Calculations on tin substituting for indium (Sn(In)) in InGaAl₃As₅ (space group R3m) (sublattice concentration 1/4) with RPBE (remark: doubtful: it includes the strain energy of another functional's geometry) yield a substitutional energy of 0.92 eV.
Calculations on Bi substituting for Zr in Zr2Ti3N5 (space group R-3m) (1 in 8) with DFT-PBEsol yield a substitutional energy of 7.96 eV.
With PBE+D3(BJ), we obtain for antimony substituting for tellurium (Sb(Te)) in TlGaSeTe (space group P6̄m2) (sublattice concentration 1/8) a substitutional energy of 0.99 eV.
With DFT-PBE, we obtain for gallium substituting for zinc (Ga(Zn)) in rock-salt ZnO (space group Fm3̄m) (sublattice concentration 1/16) a substitutional energy of 0.17 eV.
With r2SCAN+SOC, we obtain for arsenic substituting for silicon (As(Si)) (next to 3 Hf, 2 Si and 4 Ti) in ordered Hf₀.₅Ti₀.₅Si (space group Pmn2₁) (sublattice concentration 1/16) (remark: doubtful: it includes the strain energy of another functional's geometry) a substitutional energy of 0.31 eV.
With DFT-r2SCAN, we obtain for Ti substituting for Ta (8-fold site) in Ta3Ru5B2 (space group P4/mbm) (1 in 12) a substitutional energy of -0.96 eV.
With DFT-PBE, we obtain for silver substituting for platinum (Ag(Pt)) in Fe₆PtPd (space group P4/mmm) (sublattice concentration 1/4) a substitutional energy of 1.62 eV.
With optB88-vdW, we obtain for cadmium substituting for lithium (Cd(Li)) (4-fold site) in LiH₂N (space group C2) (sublattice concentration 1/8) a substitutional energy of 3.45 eV.
With DFT-PBE, we obtain for bromine substituting for selenium (Br(Se)) (next to 2 Hf and 1 Pt) in HfPtS₂Se₂ (space group Pm) (sublattice concentration 1/8) (remark: doubtful: it includes the strain energy of another functional's geometry) a substitutional energy of -0.21 eV.
Calculations on tin substituting for aluminum (Sn(Al)) in ordered Ga₀.₇₅Al₀.₂₅As (space group P3m1) (sublattice concentration 1/4) with RPBE (remark: doubtful: it includes the strain energy of another functional's geometry) yield a substitutional energy of 1.50 eV.
With SevenNet-l3i5 (machine-learned potential), we obtain for Ni substituting for Co in C15 TaCo2 (space group Fd-3m) (1 in 16) a substitutional energy of -0.05 eV.
Calculations on sulfur substituting for antimony (S(Sb)) in InAlPSb (space group R3m) (sublattice concentration 1/7) with PET-OMAD-S (machine-learned potential) yield a substitutional energy of -1.51 eV.
With DFT-PBE, we obtain for antimony substituting for silicon (Sb(Si)) (6-fold site) in SnGe₃Si₂N₈ (space group R3m) (sublattice concentration 1/4) (remark: doubtful: it includes the strain energy of another functional's geometry) a substitutional energy of 4.81 eV.
Calculations on magnesium substituting for gallium (Mg(Ga)) in CuPt-ordered In₀.₅Ga₀.₅Sb (space group R3m) (sublattice concentration 1/7) with DFT-PBE yield a substitutional energy of 0.08 eV.
With DFT (LDA), we obtain for silicon substituting for arsenic (Si(As)) in InAlPAs (space group P3m1) (sublattice concentration 1/9) (remark: doubtful: it includes the strain energy of another functional's geometry) a substitutional energy of 1.42 eV.
With DFT-PBEsol, we obtain for Zn substituting for Cd in rock-salt CdS (space group Fm-3m) (1 in 16) a substitutional energy of 0.13 eV.